crystal, symmetry, case, functional, remark, result
an extra Ir atom in amorphous MgSiO3, -, "charge 0, mean over cells' lowest sites", DFT (r2SCAN), this method missed its lab check; a learned potential made the glass, nearest-neighbor distance of Ir 1.94 angstrom
Ta, Im-3m, "Ir on Ta's site at the 1/2⟨111⟩ screw dislocation, Burgers vector 1/2⟨111⟩, line along ⟨111⟩, one defect per 8.5 Å of line", DFT (PBEsol), -, distance between Ir and its closest neighboring atom at the core 2.75 angstrom; Löwdin charge on Ir at the dislocation core 0.34 e; distance of the lowest-energy site from the dislocation core centre 5.8 angstrom; excess Voronoi volume of its most stable site in the clean dislocation core -0.3 %
Ir interstitial in a-SiBCN with 8% H, -, "charge -1, mean over cells' lowest sites", DFT (r2SCAN), this method missed its lab check; the glass is a bond-switching model; the guest binds to a flaw of the glass in some cells, nearest-neighbor distance of Ir 2.04 angstrom
"Ir interstitial defect in hydrogenated amorphous silicon nitride with excess Si (SiN:H, 13 at.% H)", -, "charge +3, mean over cells' lowest sites", DFT (r2SCAN), this method missed its lab check; the glass is a bond-switching model, nearest-neighbor distance of Ir 1.94 angstrom
an extra Ir atom in organosilicate glass (SiCOH) with one methyl group to three Si, -, "charge +1, mean over cells' lowest sites", DFT (r2SCAN), this method missed its lab check; the glass is a bond-switching model, nearest-neighbor distance of Ir 1.54 angstrom